Al1 Ni1 Si2 Sr1 in I-4m2 by r2SCAN -> real dielectric function ε1(633 nm) 7.8, imaginary permittivity ε″ at 633 nm 16